(100)-oriented AlGa2Ru3 surface (space group Cmmm, no. 65), 4.2 Å film by GGA-PBEsol → E_vac − E_F 4.68 eV
Cr2W, (10-10)-cut slab, about 8 Å thick, with Mo for the outermost Cr by HISS → E_vac − E_F 4.52 eV
TaNbC2 (space group I41/amd), (101) surface, 11.9 Å film by HSE → E_vac − E_F 3.67 eV
(11-20)-oriented C3HfNbW surface (space group P3m1, no. 156), 7.9 Å film by GGA-PBEsol → E_vac − E_F 3.91 eV
In8Zn, (100)-cut slab, about 10 Å thick ({110} on the underlying cubic axes) by GGA-PBEsol → E_vac − E_F 3.84 eV
(100)-oriented BaGe2Mn2 surface (space group I4/mmm, no. 139), 6.0 Å film by HSE (remark: doubtful) → E_vac − E_F 3.16 eV
(010)-oriented GePdZr surface (space group Pnma, no. 62), 7.9 Å film by r²SCAN+D3(BJ)-ATM → E_vac − E_F 4.28 eV
Mg4ZnGa (space group P4/mmm), (110) surface, 6.9 Å film by r²SCAN → E_vac − E_F 3.90 eV
(10-11)-oriented Ir2Ni3 surface (space group R-3m, no. 166), 4.5 Å film by GGA-PBEsol → E_vac − E_F 5.14 eV
(101)-oriented delta′-dititanium nitride surface (space group I41/amd, no. 141), 11.2 Å film by r²SCAN+rVV10 → E_vac − E_F 2.94 eV
YZnSn2 (space group P4/nmm), (100) surface, 8.6 Å film by r²SCAN → E_vac − E_F 3.93 eV
MgCdZn4O6, (100) film, about 13 Å thick ({001} on the underlying tetragonal axes), with Ni for the outermost Zn by GGA-PBEsol → E_vac − E_F 5.04 eV
Sr5Sn2 (space group C2/c), (001) surface, 12.6 Å film by GGA-PBEsol → E_vac − E_F 3.10 eV
(101)-oriented In2Pt surface (space group I4/mcm, no. 140), 10.6 Å film by GGA-PBEsol → E_vac − E_F 4.37 eV
(10-10)-oriented Co5W surface (space group P-62m, no. 189), 7.5 Å film by HSE (remark: doubtful) → E_vac − E_F 4.75 eV
(100)-oriented Ir2Ti2Y surface (space group I4/mmm, no. 139), 6.3 Å film by HSE → E_vac − E_F 3.90 eV
(010)-oriented MoTa5 surface (space group Cmmm, no. 65), 6.9 Å film by r²SCAN+rVV10+SOC → E_vac − E_F 4.97 eV
(010)-oriented C2NiPu surface (space group Amm2, no. 38), 4.5 Å film by r²SCAN → E_vac − E_F 3.64 eV
(100)-oriented Bi2Ca3HNa surface (space group Immm, no. 71), 11.5 Å film by TM → E_vac − E_F 3.36 eV
(110)-oriented Ga2Rh3V surface (space group P4/mmm, no. 123), 8.0 Å film by HSE12s → E_vac − E_F 4.73 eV
(100)-oriented NiV8 surface (space group I4/mmm, no. 139), 13.0 Å film by r²SCAN (remark: doubtful: the cells may be in different spin or electronic states, so their differences needn't come from the stated change) → E_vac − E_F 3.72 eV
(11-20)-oriented Al2Sc surface (space group P6/mmm, no. 191), 6.7 Å film by GGA-PBEsol → E_vac − E_F 4.26 eV
(101)-oriented GeIr3 surface (space group I4/mcm, no. 140), 4.4 Å film by HSE → E_vac − E_F 5.01 eV
(10-10)-oriented MgNi surface (space group P63/mmc, no. 194), 8.6 Å film by GGA-PBEsol → E_vac − E_F 3.94 eV